First-principles data

| crystal | symmetry | method | ΔEf [eV/atom] |
|---|---|---|---|
| B₆N₅As | No. 38 | PBE+D3(BJ) | -0.60 |